{"compound": "barium-doped Hf0.5Zr0.5O2 in the polar Pca2_1 phase, Ba on 6.25% of cation sites with compensating V_O on 3.12% of O sites", "system": "clamped to the polar phase's (111) plane at -2% biaxial strain, in its own lowest orientation, one quasi-random Hf15Zr15Ba2O62 cell", "method": "r2SCAN+rVV10", "remark": "not checked against measurements", "film energy relative to the polar orthorhombic phase (Pca2_1) film [meV per formula unit]": 0.0}
{"compound": "ZrO2 + 6.25 at.% La (cation basis), orthorhombic Pbca, antipolar, with 1.56% of O sites empty to balance the dopant charge", "system": "clamped to the polar phase's (001) plane at +2% biaxial strain, in its own lowest orientation, one quasi-random Zr30La2O63 cell", "method": "HSE06 on r2SCAN+rVV10 geometries", "remark": "not checked against measurements", "film energy relative to the polar orthorhombic phase (Pca2_1) film [meV per formula unit]": -3.5}
{"compound": "Ti-doped m-HfO2 (P21/c), 6.25 cat% Ti", "system": "clamped to the polar phase's (111) plane at -2% biaxial strain, in its own lowest orientation, one quasi-random Hf30Ti2O64 cell", "method": "DFT (PBEsol)", "remark": "not checked against measurements; the monoclinic phase is strongly distorted", "film energy relative to the polar orthorhombic phase (Pca2_1) film [meV per formula unit]": -10.5}
{"compound": "HfO2 + 6.25 at.% In (cation basis), orthorhombic Pbca, antipolar, with 1.56% of O sites empty to balance the dopant charge", "system": "clamped to the polar phase's (001) plane at +2% biaxial strain, in its own lowest orientation, one quasi-random Hf30In2O63 cell", "method": "r2SCAN+rVV10", "remark": "not checked against measurements", "film energy relative to the polar orthorhombic phase (Pca2_1) film [meV per formula unit]": -23.7}
{"compound": "P21/c Hf0.5Zr0.5O2 with 3.12% of the cations replaced by Be, charge-balanced by O vacancies at 1.56% site concentration", "system": "clamped to the polar phase's (001) plane at -2% biaxial strain, in its own lowest orientation, one quasi-random Zr16Hf15BeO63 cell", "method": "DFT (r2SCAN)", "remark": "not checked against measurements", "film energy relative to the polar orthorhombic phase (Pca2_1) film [meV per formula unit]": -47.8}
{"compound": "P21/c HfO2 with 3.12% of the cations replaced by Mg, charge-balanced by O vacancies at 1.56% site concentration", "system": "clamped to the polar phase's (001) plane at +2% biaxial strain, in its own lowest orientation, one quasi-random Hf31MgO63 cell", "method": "DFT (LDA)", "remark": "not checked against measurements", "film energy relative to the polar orthorhombic phase (Pca2_1) film [meV per formula unit]": -82.1}
{"compound": "P21/c HfO2 with 6.25% of the cations replaced by La, charge-balanced by O vacancies at 1.56% site concentration", "system": "clamped to the polar phase's (001) plane at -3% biaxial strain, in its own lowest orientation, one quasi-random Hf30La2O63 cell", "method": "DFT (PBEsol)", "remark": "not checked against measurements", "film energy relative to the polar orthorhombic phase (Pca2_1) film [meV per formula unit]": -21.4}
{"compound": "Hf0.5Zr0.5O2 + 3.12 at.% Sr (cation basis), orthorhombic Pbca, antipolar, with 1.56% of O sites empty to balance the dopant charge", "system": "clamped to the polar phase's (001) plane at +2% biaxial strain, in its own lowest orientation, one quasi-random Zr16Hf15SrO63 cell", "method": "r2SCAN+rVV10", "remark": "not checked against measurements", "film energy relative to the polar orthorhombic phase (Pca2_1) film [meV per formula unit]": -29.5}
{"compound": "Pca2₁ Hf0.5Zr0.5O2", "system": "clamped to the polar phase's (101) plane at +1% biaxial strain, in its own lowest orientation, one quasi-random Hf16Zr16O64 cell", "method": "DFT (r2SCAN)", "remark": "not checked against measurements", "film energy relative to the polar orthorhombic phase (Pca2_1) film [meV per formula unit]": 0.0}
{"compound": "antipolar orthorhombic (Pbca) HfO2 doped with 6.25 cat.% Sn", "system": "clamped to the polar phase's (001) plane at -2% biaxial strain, in its own lowest orientation, one quasi-random Hf30Sn2O64 cell", "method": "DFT (LDA)", "remark": "not checked against measurements", "film energy relative to the polar orthorhombic phase (Pca2_1) film [meV per formula unit]": -47.3}
{"compound": "antipolar orthorhombic (Pbca) HfO2 with Sc on 6.25% of the cation sites and compensating vacancies on 1.56% of the O sites", "system": "clamped to the polar phase's (111) plane at -2% biaxial strain, in its own lowest orientation, one quasi-random Hf30Sc2O63 cell", "method": "HSE06 on r2SCAN+rVV10 geometries", "remark": "not checked against measurements", "film energy relative to the polar orthorhombic phase (Pca2_1) film [meV per formula unit]": -20.7}
{"compound": "neodymium-doped HfO2 in the polar Pca2_1 phase, Nd on 6.25% of cation sites with compensating V_O on 1.56% of O sites", "system": "clamped to the polar phase's (111) plane at -2% biaxial strain, in its own lowest orientation, one quasi-random Hf30Nd2O63 cell", "method": "r2SCAN+rVV10", "remark": "not checked against measurements", "film energy relative to the polar orthorhombic phase (Pca2_1) film [meV per formula unit]": -0.9}